When HfTi$_2$Fe$_2$OsAl$_6$ (Cm) is calculated with MACE-MPA-0 (machine-learned potential), the B$_0$ is 164 GPa.

We ran r2SCAN meta-GGA on In$_2$CrN$_3$ (C2/m) and found that its B$_0$ is 203 GPa.

When CsNaZn$_2$P$_2$ (P$\bar{3}$m1) is calculated with DFT (PBEsol), the B$_0$ is 42 GPa.

When Ir$_2$CoNiGe$_8$ (I4/mmm) is calculated with DFT (PBEsol), the B$_0$ is 143 GPa.

We ran HSE06 hybrid DFT on SrCaOTe (P6$_3$mc) and found that its B$_0$ is 42 GPa.

We ran PET-OMat-S (machine-learned potential) on AlMo$_7$ (P4/mmm) and found that its B$_0$ is 218 GPa.

When TiNb$_2$Mo$_3$ (Cmm2) is calculated with MACE-MPA-0 (machine-learned potential), the B$_0$ is 207 GPa.

When LuMoO$_4$F (P$\bar{1}$) is calculated with DFT (PBEsol), the B$_0$ is 70 GPa.

When La2Ni2SiP (P-6m2) is calculated with DFT (PBEsol), the B$_0$ is 109 GPa.

When NaLiSn$_2$Cl$_6$ (R3) is calculated with PET-MAD-S 1.6 (machine-learned potential), the B$_0$ is 9 GPa.

When BiSb$_3$Se$_6$ (Pm) is calculated with rVV10, the B$_0$ is 37 GPa.

When Sc$_2$InAl$_2$N$_5$ (R3m) is calculated with DFT (PBEsol), the B$_0$ is 220 GPa.

We ran HSE06 hybrid DFT on LaAu5 (P6/mmm) and found that its B$_0$ is 114 GPa.

When HgZnSi$_2$Bi$_4$ (I$\bar{4}$) is calculated with SevenNet-l3i5 (machine-learned potential), the B$_0$ is 37 GPa.

We ran DFT (PBEsol) on Zr$_2$Ta$_3$Ir (R$\bar{3}$m) and found that its B$_0$ is 192 GPa.

We ran PET-MAD-S 1.6 (machine-learned potential) on Sr$_4$ZnIn (P4/mmm) and found that its B$_0$ is 18 GPa.

We ran PET-OMat-S (machine-learned potential) on SrHgSi (P6$_3$/mmc) and found that its B$_0$ is 41 GPa.

When V$_4$W (R$\bar{3}$m) is calculated with PET-OMat-S (machine-learned potential), the B$_0$ is 189 GPa.

We ran HSE12s on Gd$_3$GaO (Pm$\bar{3}$m) (remark: not the ground state) and found that its B$_0$ is 80 GPa.

We ran rVV10+U on Au2Al2SSe3 (C2) and found that its B$_0$ is 39 GPa.

We ran DFT (PBEsol) on CsRbK$_2$Br$_4$ (P2/m) and found that its B$_0$ is 14 GPa.

When HfZrRh2As2 (R3m) is calculated with DFT (PBEsol), the B$_0$ is 165 GPa.

When Ba$_2$GeO$_4$ (Fddd) is calculated with DFT (PBEsol), the B$_0$ is 73 GPa.

We ran PET-OMAD-S (machine-learned potential) on Nb$_6$InBi (Pm$\bar{3}$) and found that its B$_0$ is 153 GPa.

We ran DFT-LDA on Sr3BiO (Pm-3m) and found that its B$_0$ is 50 GPa.

When Y$_2$HfN$_3$ (I4/mmm) is calculated with MACE-MPA-0 (machine-learned potential), the B$_0$ is 181 GPa.

When CsBa2O6At (R-3) is calculated with HISS, the B$_0$ is 47 GPa.

We ran PET-OMat-S (machine-learned potential) on Rb$_2$K$_2$BeP$_2$ (R3m) and found that its B$_0$ is 16 GPa.

When Mg$_2$NiAg (Fm$\bar{3}$m) is calculated with DFT-LDA, the B$_0$ is 94 GPa.

When Ba$_2$CuAgO$_8$ (P1) is calculated with LC-ωPBE, the B$_0$ is 59 GPa.

When InGa$_6$As$_5$Sb$_2$ (Imm2) is calculated with DFT (PBEsol), the B$_0$ is 61 GPa.

We ran DFT (PBEsol) on Pd4GeSi (P4/mmm) and found that its B$_0$ is 170 GPa.